{"compound": "delta-titanium mononitride", "system": "+2% biaxial strain in the (111) plane", "method": "LDA", "electronic density of states near the Fermi level (within about 0.2 eV) [states/eV per atom]": 0.407, "Fermi velocity averaged over the Fermi surface [10⁵ m/s]": 7.129, "strain energy [meV/atom]": 13.42, "mean biaxial stress (tension positive) [GPa]": 11.66}
{"compound": "PtRuMoW", "space_group": "Ama2", "system": "on the lattice of NbMoRuPt", "method": "PBEsol", "electronic density of states near the Fermi level (within about 0.2 eV) [states/eV per atom]": 0.755}